With LDA+SOC, we obtain for a sheet of InBi2Se4 (R-3m) (2 layers) an energy of cleavage of 0.36 J/m^2.
With r2SCAN+D3(BJ)-ATM, we obtain for a two-dimensional (2D) nanosheet of Y2O2BrI (P4mm, #99) (N = 2 layers) an energy of cleavage of 0.23 J/m^2.
With r2SCAN+D3(BJ), we obtain for a sheet of TiSn3S2Se6 (Cm) (1 layer) an energy of cleavage of 0.31 J/m^2.
Calculations on a two-dimensional (2D) nanosheet of vanadyl phosphate (P4/nmm, #129) (N = 2 layers) with rVV10 yield an energy of cleavage of 0.43 J/m^2.
With rev-vdW-DF2, we obtain for a two-dimensional (2D) nanosheet of SrGe2As2 (R-3m, #166) (N = 3 layers) an energy of cleavage of 0.76 J/m^2.
Calculations on a two-dimensional (2D) nanosheet of TiP2O6F2 (P-3, #147) (1-layer-thick film) with SevenNet-l3i5+D3(BJ) (machine-learned potential) yield an energy of cleavage of 0.28 J/m^2.
With r2SCAN+D3(BJ), we obtain for a two-dimensional (2D) nanosheet of PdP2S6 (C2, #5) (N = 2 layers) an energy of cleavage of 0.31 J/m^2.
Calculations on a two-dimensional (2D) nanosheet of thorium nitride iodide (P4/nmm, #129) (1-layer-thick film) with SevenNet-0+D3(BJ) (machine-learned potential) yield an energy of cleavage of 0.32 J/m^2.